{"compound": "Ge2SbTe4", "space_group": "P-1, triclinic", "system": "I at the Te position (I_Te) (5-fold site), 1/20 substitution", "method": "PET-OMat-S (machine-learned potential)", "ΔE_sub [eV]": -0.71}
{"compound": "RhNiAuIn", "space_group": "F-43m", "system": "neutral Au vacancy, 32-atom cell, from the pure elements", "method": "PBEsol", "formation energy E_f [eV]": 1.66}